DFT results

Q: What does LDA give for Gd$_3$SnO (space group Pm-3m)?
A: The magnetic moment per atom is 4.18 μ_B/atom.

Task: estimate the PBEsol0 result for C$_3$H$_6$CrN$_2$O$_6$ (space group P2$_1$/m) (ε$_{biax}$ = -2.25% in the (001) plane, all other strains zero).
Answer: calculated E$_g$ (direct) 3.605 eV

Q: What does LDA give for In$_2$S$_2$Se (space group R-3m) (keeping the Sb$_2$S$_2$Se lattice) (remark: doubtful: it relaxed to a cell whose proportions differ from the given one's by over 8%)?
A: The arithmetic mean of the Voigt and Reuss shear moduli is 17.50 GPa, the Hill Young's modulus E$_H$ is 41.33 GPa, the single-crystal elastic constant C11 is 97.93 GPa, the single-crystal elastic constant C12 is 28.82 GPa, the single-crystal elastic constant C13 is 7.98 GPa and the single-crystal elastic constant C33 is 10.45 GPa.

Task: estimate the PET-OMat-S (machine-learned potential) result for ZnRhSi2 (space group Pmmn).
Answer: E$_f$ -0.29 eV/atom

Q: What does PBEsol give for Dy$_3$Ag$_3$Si$_2$Ge (space group P-62m)?
A: The E$_f$ is -0.64 eV/atom.

Q: What does HSE06 give for NbNi4 (space group R-3m) (remark: doubtful: the cell isn't fully relaxed)?
A: The calculated VBM–CBM gap is 0.00 eV.

Task: estimate the r2SCAN result for Bi$_2$GaSbTe$_6$ (space group Cm) (remark: doubtful: the cells may differ in a second way, such as a distortion that only some of them made, so their differences needn't come from the stated change).
Answer: calculated VBM–CBM gap 0.41 eV

Q: What does r2SCAN give for CsCrSb2S7 (space group C2) (spins up-up-down)?
A: The largest single-site spin moment (m$_{max}$) is 2.763 Bohr magnetons and the total energy with respect to the solution started from parallel spins is 0.194 meV per Cr atom.

Task: estimate the HSE06 result for In$_3$AlGa$_2$As$_3$Sb$_3$ (space group P31m).
Answer: calculated VBM–CBM gap 0.47 eV

Task: estimate the r2SCAN result for ordered Hg$_{0.4}$Zn$_{0.6}$S$_{0.4}$Se$_{0.6}$ (space group Imm2).
Answer: CBM effective mass 0.08 m_0

Q: What does r2SCAN give for UHg$_2$ (space group P6/mmm) (biaxially strained by +2.4% in the (0001) plane)?
A: The magnetic moment per atom is 1.16 μ_B/atom.

Q: What does DD-RSH-CAM give for C$_4$H$_8$Cl$_2$N$_8$Zn (space group P2$_1$/c)?
A: The calculated E$_g$ (direct) is 8.017 eV.

Q: What does HSEsol give for Y$_6$Cu$_4$AgAu (space group I4/mmm)?
A: The calculated VBM–CBM gap is 0.00 eV.

Q: What does HSE06 give for Au$_2$AgSb (space group P4/mmm) (keeping the Pd$_2$AgSb lattice)?
A: The single-crystal elastic constant C44 is 62.66 GPa.

Q: What does SOGGA give for stannite Cu$_2$CdGeTe$_4$ (biaxially strained by -1.2% in the (001) plane)?
A: The strain energy per atom is 1.608 meV atom⁻¹ and the direction-averaged in-plane stress σ$_{ip}$ (positive for tension) is -0.750 GPa.

Task: estimate the r2SCAN result for Co$_9$B$_2$Ge$_4$ (space group I-42m).
Answer: length of lattice vector a 8.667 Å, cell parameter along the c axis 4.267 Å, volumetric mass density 8.728 g/cm³, mean nearest-neighbour (NN) spacing 2.171 Å, shortest bond length from B to its first coordination sphere 2.118 Å and distance from boron to the furthest atom in its first coordination sphere 2.151 Å

Task: estimate the HSE06 result for ordered Mg$_{0.375}$Hg$_{0.125}$Zn$_{0.5}$Se (space group P3m1) (biaxially strained by -2% in the (0001) plane).
Answer: average volume per atom 24.4 Å³/atom

Q: What does SevenNet-l3i5 (machine-learned potential) give for Ti$_7$W$_6$ (space group R-3m) (remark: without LO-TO splitting)?
A: The top zone-centre optical mode is 253 cm⁻¹.

Task: estimate the DD-RSH-CAM result for alamosite (lead metasilicate).
Answer: calculated VBM–CBM gap 5.22 eV

Task: estimate the PBEsol result for Sr2Ba2SiGe (space group Imma).
Answer: average volume per atom 35.4 Å³/atom

Task: estimate the HSE06+D3 result for C$_8$H$_{12}$S$_4$ (space group P-1) (under 1.5 GPa pressure).
Answer: length of lattice vector a 6.363 Å, unit cell dimension b 6.391 Å, cell parameter along the c axis 6.840 Å, volumetric mass density 1.616 g/cm³, mean nearest-neighbour (NN) spacing 1.247 Å and shortest bond length from C to its first coordination sphere 1.089 Å

Task: estimate the PBEsol result for ordered Hf$_{0.4}$Zr$_{0.4}$Ti$_{0.2}$Se$_2$ (space group R3m).
Answer: E$_f$ -1.00 eV/atom

Q: What does rev-vdW-DF2 give for Ge9C7 (space group P3m1)?
A: The DOS near E$_F$ (about ±0.4 eV) is 0.248 states/eV per atom.

Task: estimate the HSE06 result for CdSn4Se5 (space group I4/m) (-0.75% biaxial strain in the (001) plane).
Answer: calculated VBM–CBM gap 0.23 eV